First-principles data

| Compound | Space group | System | Method | Rigidity modulus [GPa] | Young's modulus [GPa] |
|---|---|---|---|---|---|
| CeOF2 | P21/c, no. 14 | non-spin-polarized | r2SCAN meta-GGA | 46.3 | 125 |
| tetragonal Ruddlesden-Popper Sr3Hf2O7 | I4/mmm | no spin | DFT (PBE) | 78 | 196 |
| Au2O3 | Fdd2, no. 43 | - | r2SCAN+rVV10 | 46 | 123 |
| UIr | I213 | - | r2SCAN meta-GGA | 64 | 176 |
| GdNiCuZnGa2 | Cmcm, no. 63 | - | r2SCAN+rVV10 | 38 | 102 |
| Ca2ZnBi2 | Pmc21 | - | r2SCAN+rVV10 | 28 | 68 |
| Ni2Cu3Zn2 | R-3m, no. 166 | - | r2SCAN meta-GGA | 44 | 121 |
| Rb2Pb2O3 | I213, no. 199 | - | r2SCAN+rVV10 | 14 | 35 |
| FeBeSi | Fdd2, no. 43 | - | r2SCAN meta-GGA | 162 | 390 |
| FrSbPo2 | R-3m, no. 166 | - | r2SCAN+rVV10 | 14 | 35 |
| Ti4VAlTe2 | I4/mcm | - | r2SCAN meta-GGA | 61 | 156 |
| LiAgO2 | P21/m, no. 11 | - | r2SCAN+rVV10 | 26 | 69 |